First-principles data

DFT-PBEsol predicts that Ti3Nb (space group Pmmn) has an average volume per atom of 16.8 Å3/atom. r²SCAN+D3(BJ)-ATM+SOC predicts that ordered Si1.5Sn0.5C (space group P3m1) ((0001) biaxial strain, ε = +1.5%) has an average volume per atom of 15.5 Å3/atom. DFT (LDA) gives NaO2Cl (space group Cmcm) an average volume per atom of 13.2 Å3/atom. DFT (r2SCAN) gives In3GaAs2Sb2 (space group Pmm2) ((001) biaxial strain, ε = +1.5%) an average volume per atom of 30.7 Å3/atom.